α-cristobalite SiO2(101) with 4.9 single silanols per nm², band of the C-O stretch of CO bonded to Ru (the higher in wavenumber of 2 such; one mode per cell) at the reacting site after the step Ru(chd)(CO)3 → Ru(chd)(CO)2* + CO (chd = 1,3-cyclohexadiene), 1.6 nm² cell | GGA-PBEsol (remark: not checked against measurements; the product may have lower forms) | IR intensity per cell from the dynamic dipole normal to the surface: 89 km/mol
otherwise hydrogen-saturated 2×1 silicon (001) surface, band of the Si-H stretch of SiH bonded to three Si (one mode per cell) at the reacting site after the step BH3(g) → BH2* + H* (at neighbouring atoms of two dimers in one row (bare Si and bare Si)), 2.4 nm² cell | GGA-PBEsol (remark: not checked against measurements; the product may have lower forms; rough, from few k-points) | sum of the two in-plane components of the infrared intensity per cell: 12 km/mol
hydroxylated α-Al2O3(0001) with a bridging OH density of 15.3 nm⁻², band of the O-H stretch of weakly hydrogen-bonded OH bonded to two Al (the higher in wavenumber of 2 such; one mode per cell) at the reacting site before the step O-SiMe3* + ZnEt2 → O-ZnEt* + SiMe3Et (earlier: SiMe3(NMe2) binds at O-H and loses NMe2 as HNMe2), 1.4 nm² cell | GGA-PBEsol (remark: not checked against measurements; rough, from few k-points) | sum of the two in-plane components of the infrared intensity per cell: 18 km/mol
amorphous InGaZnO4 with 6.9 OH per nm², band of the O-H stretch of OH bonded to Ga (one mode per cell) at the reacting site before the step O-H* + TiCl4 → O-TiCl3* + HCl, 1.2 nm² cell | rev-vdW-DF2 (remark: not checked against measurements; one small patch, and a learned potential made the glass) | IR intensity per cell from the dynamic dipole normal to the surface: 3.6 km/mol
β-Si3N4(0001) with 6.0 NH2/nm² and 6.0 NH/nm², band of the Mo-N stretch of N bonded to Mo and Si (mixed with the Si-N stretch of N bonded to Mo and Si; twist of NH2 bonded to two Si; one mode per cell) at the reacting site after the step N-MoF5* + NH3 → N-MoF4(NH2)* + HF (earlier: MoF6 binds at N-H and loses F as HF; one surface proton had also moved), 1.5 nm² cell | r2SCAN+rVV10 (remark: not checked against measurements; the product may have lower forms) | IR intensity per cell from the dynamic dipole normal to the surface: 170 km/mol
(OH + H)/AlN(10-10) at full coverage (one OH atop each surface Al, one H atop each surface N), band of the rock of CH3 bonded to N (the 2nd highest in wavenumber of 3 such; 3 modes per cell) at the reacting site after the step O-H* + Hf(NMe2)4 → O-Hf(NMe2)3* + HNMe2, 0.9 nm² cell | r2SCAN+rVV10 (remark: not checked against measurements; noisy force constants; the product may have lower forms) | IR intensity per cell from the dynamic dipole normal to the surface: 2.4 km/mol
clean Mo(110), band of the in-plane vibration of H bonded to three Mo (mixed with the up-and-down vibration of H bonded to three Mo; the 3rd highest in wavenumber of 3 such; 2 modes per cell) at the reacting site after the step SiH3* → SiH2* + H* (earlier: SiH4 dissociates at its bond to H), 1.1 nm² cell | rev-vdW-DF2 (remark: not checked against measurements; the product may have lower forms) | IR intensity per cell from the dynamic dipole normal to the surface: 0.2 km/mol
clean Ru(0001), band of the Ru-O stretch of O bonded to C and Ru (2 modes per cell) at the reacting site after the step Cu(acac)2 → Cu(acac)* + acac*, 1.0 nm² cell | r2SCAN+rVV10 (remark: not checked against measurements; the product may have lower forms) | IR intensity per cell from the dynamic dipole normal to the surface: 1.4 km/mol